When Sc5RuPd4 (P4/mmm) is calculated with r2SCAN+SOC (remark: doubtful: it includes the strain energy of another functional's geometry), the E_f is -0.90 eV atom⁻¹. We ran optB88-vdW on Ag1 Ca2 Cu1 La2 Pd2 (Cm, no. 8) and found that its E_f is -0.56 eV atom⁻¹. We ran PET-MAD-S 1.6 (machine-learned potential) on Cl8 K1 Na2 Pb2 (P-1, no. 2) and found that its E_f is -1.58 eV atom⁻¹. We ran r2SCAN+SOC on La1 Rh1 Si2 (P21/m, no. 11) (remark: doubtful: it includes the strain energy of another functional's geometry) and found that its E_f is -0.98 eV atom⁻¹. We ran PBEsol on ordered Mg0.5Zn0.5Te (Pmn21, no. 31) and found that its E_f is -0.60 eV atom⁻¹. When Ag2 Al6 Co6 Cu1 Ir1 (I4mm, no. 107) is calculated with r2SCAN, the E_f is -0.08 eV atom⁻¹. When Ca1 Ge1 S4 Sr1 (Fdd2, no. 43) is calculated with PET-OMat-S (machine-learned potential), the E_f is -1.38 eV atom⁻¹. We ran r2SCAN+D3(BJ)-ATM on ThIr2Ge2 (P4/nmm) (remark: doubtful: it includes the strain energy of another functional's geometry) and found that its E_f is -0.90 eV atom⁻¹. We ran OFR2 on Co1 Si1 Ti1 (Pnma, no. 62) (remark: doubtful: it includes the strain energy of another functional's geometry) and found that its E_f is -0.81 eV atom⁻¹. When C1 Pd3 (P6322, no. 182) is calculated with LDA (remark: doubtful: it includes the strain energy of another functional's geometry), the E_f is 0.19 eV atom⁻¹. When As2 Pt1 Rb4 (R-3m, no. 166) is calculated with r2SCAN, the E_f is -0.50 eV atom⁻¹. We ran AM05 on LaPd8In2 (P-1) (remark: doubtful: it includes the strain energy of another functional's geometry) and found that its E_f is -0.50 eV atom⁻¹. When B2 Hg1 O6 Sn1 (R-3, no. 148) is calculated with HSE06, the E_f is -1.85 eV atom⁻¹. We ran optB88-vdW on NiTe (nickel(II) telluride) (I4/m, no. 87) (remark: doubtful: it includes the strain energy of another functional's geometry) and found that its E_f is 0.04 eV atom⁻¹. When NiTe (NiAs type, P63/mmc) is measured, the formation enthalpy is -37.6 kJ/mol (298 K). When Al3 As1 Ga1 N3 (P3m1, no. 156) is calculated with r2SCAN+D3(BJ)-ATM, the E_f is -0.83 eV atom⁻¹. We ran r2SCAN on In2 Ni1 (Fddd, no. 70) and found that its E_f is -0.16 eV atom⁻¹. We ran r2SCAN on Hf1 Sc4 Y1 (Amm2, no. 38) (remark: doubtful: it includes the strain energy of another functional's geometry) and found that its E_f is 0.05 eV atom⁻¹. When Mo3 Nb2 Si10 (Fmmm, no. 69) is calculated with optB88-vdW (remark: doubtful: it includes the strain energy of another functional's geometry), the E_f is -0.31 eV atom⁻¹. We ran HSE06 on ordered IrI2.5Br0.5 (Cm, no. 8) (remark: doubtful: it includes the strain energy of another functional's geometry) and found that its E_f is -0.42 eV atom⁻¹. We ran r2SCAN on Ag2 Ge1 Mg1 O4 (I-4, no. 82) and found that its E_f is -1.52 eV atom⁻¹. We ran r2SCAN on full-Heusler HfNi2Sn (Fm-3m) and found that its E_f is -0.48 eV atom⁻¹. We ran OFR2 on Ga2 Pb7 (P-31m, no. 162) and found that its E_f is 0.07 eV atom⁻¹. When Ge1 Si2 Ta3 Ti3 (P-62m, no. 189) is calculated with r2SCAN, the E_f is -0.61 eV atom⁻¹. We ran LDA on C1 N1 Na1 S1 (Pnma, no. 62) (remark: doubtful: it includes the strain energy of another functional's geometry) and found that its E_f is -0.40 eV atom⁻¹. In experiments on C1 N1 Na1 S1 (Pnma), the formation enthalpy is -175 kJ/mol (298 K). We ran rSCAN on LaTl2BiSe4 (P2/m) (remark: doubtful: it includes the strain energy of another functional's geometry) and found that its E_f is -1.08 eV atom⁻¹. We ran PET-OMAD-S (machine-learned potential) on Rh1 W1 (P4/mmm, no. 123) and found that its E_f is -0.16 eV atom⁻¹. We ran HSE06 on Mg2Cd2Hg4Te3Se5 (I4mm) (remark: doubtful: it includes the strain energy of another functional's geometry) and found that its E_f is -0.41 eV atom⁻¹. When Nb1 Se4 Y1 (C2/c, no. 15) is calculated with LDA (remark: doubtful: it includes the strain energy of another functional's geometry), the E_f is -1.16 eV atom⁻¹. We ran PET-MAD-S 1.6 (machine-learned potential) on BaMg2 (P63/mmc) and found that its E_f is -0.13 eV atom⁻¹. In the lab, it shows a formation enthalpy of -6.4 kJ/mol, or -0.022 eV/atom (MgZn2 type (C14), 298 K). We ran PBEsol on Au8 Pd1 Zn6 (R-3, no. 148) and found that its E_f is -0.15 eV atom⁻¹. We ran r2SCAN+D3(BJ) on K2PdF3Br (Amm2) and found that its E_f is -2.17 eV atom⁻¹. When ordered PbS0.5Se0.5 (P4/nmm, no. 129) is calculated with PBEsol, the E_f is -0.54 eV atom⁻¹.